Simulation summary

Within PBE, a (0 1 0)-oriented surface of TiTaGe2 in Amm2, No. 38 (9.1 Å thick film) is found to have a surface energy γ of 1.59 J/m^2.
As substituting for Sb in Au5Sb in R32 (1 in 4) was studied in PBE+D3(BJ) (remark: doubtful: it includes the strain energy of another functional's geometry), where its substitutional energy equals 0.25 eV.
Within PET-OMAD-S (machine-learned potential), Pb substituting for Ga in θ-CuGa2 in P4/mmm (1 in 16) is found to have a substitutional energy of 1.00 eV.
The V_Se^{0} defect in Al2SeS in P-6m2, No. 187 (32-atom supercell, referenced to the pure elements) was studied in LDA, where its ΔEf equals 2.95 eV.
Within PBEsol, a neutral O vacancy (next to 1 W) in WMoO6 in P4mm (32-atom cell) is found to have a largest displacement magnitude among host-lattice atoms of 0.436 Å.
The Cd_Al defect (site 2 of 2) in InGa3Al2N6 in P3m1, No. 156 (site fraction 1/6) was studied in PET-OMat-S (machine-learned potential), where its substitutional energy equals 4.50 eV.
Within PBE, N substituting for O (2-fold site) in Ba2LaCu2TaO8 in P4/mmm (1 in 16) (remark: doubtful) is found to have a density of states N(E) averaged over approximately EF ± 0.4 eV of 0.319 states/eV per atom.
Within PBEsol, the Pt_Co defect in CsCl-type SiCo (site fraction 1/16) (remark: doubtful: it includes the strain energy of another functional's geometry) is found to have a substitutional energy of 1.27 eV.
Within PBE, a (0 1 0)-oriented surface of NiAl3 in P2_1/m, No. 11 (7.2 Å thick film) is found to have a work function φ of 3.99 eV.
Within HSEsol, a (0001)-oriented surface of geikielite (MgTiO3) in R-3, No. 148 (9.4 Å thick film) is found to have an ionization energy of 5.21 eV.
Bi substituting for Mg in Mg3ZnO4 in Pm-3m (8.33% Bi) was studied in r2SCAN, where its a equals 4.331 Å, its mean dopant–neighbour distance over the 6 closest atoms equals 2.321 Å and its ΔV_atom/V_atom equals 7.921 %.
Within PBE, a (0001) slab of Co (thickness ≈ 8 Å, Cu substituted for the outermost Co) is found to have a density of states N(E) averaged over approximately EF ± 0.2 eV of 0.519 states/eV per atom, an electron spin polarization in an energy window around EF of -31.95 % and a maximum atom-resolved spin moment of 1.624 μB.